Calculated properties

Task: estimate the r²SCAN molecular dynamics result for the recoil ejection of Si(OH) from the surface of α-cristobalite SiO2(101) with 4.9 single silanols per nm² (one run with Si(OH) recoiling as a unit at an initial 25.19 eV along the outward normal, bound to the surface by 3 Si–O bonds, its Si starting 1.59 Å below the uppermost atom, 1.63 nm² supercell at 0 K).
Answer: greatest force pulling the Si(OH) back 12.16 eV/Å, rise of the Si(OH) at the greatest force 1.03 Å, angle of its flight from the normal (as the Si(OH) comes clear) 34 degrees, kinetic energy of its lateral motion (as the Si(OH) comes clear) 1.07 eV, kinetic energy of its rotation and vibration (as the Si(OH) comes clear) 1.15 eV and kinetic energy of the slab (as the Si(OH) comes clear) 2.78 eV

Task: estimate the r²SCAN molecular dynamics result for the recoil ejection of Si(OH) from the surface of Si(100)-(2×1), with one OH and one H on each dimer, and every OH on the same side of the row (individual trajectory after a 8.674 eV surface-normal kick toward the vacuum on Si(OH) as a whole, linked to the slab by 3 Si–Si bonds, its Si located 2.04 Å below the uppermost atom, 1.18 nm² cell at 0 K).
Answer: greatest force pulling the Si(OH) back 4.62 eV/Å, rise of the Si(OH) at the greatest force 1.14 Å, angle of its flight from the normal (as the Si(OH) comes clear) 43 degrees, kinetic energy of its lateral motion (as the Si(OH) comes clear) 0.53 eV, kinetic energy of its rotation and vibration (as the Si(OH) comes clear) 0.13 eV and kinetic energy of the slab (as the Si(OH) comes clear) 0.55 eV